Simulation summary

Calculations on a surface O atom (bonded to 2 Hf, and to Hf of the adsorbate; 0.2 Å below the adsorbate-free surface's top heavy atom) beside the adsorbed product of the step O-H* + HfCl4 → O-HfCl3* + HCl on HfO2(001) (monoclinic, hydroxylated, bridging OH at 7.6 nm⁻²) (coverage 0.95 per nm²) with r2SCAN+rVV10 (remark: the product may have lower forms) yield a shortest O-Hf bond distance of 2.03 Å, a d_max(O–Hf) of 2.13 Å and an oxygen–hafnium bond distance to the adsorbate of 2.11 Å.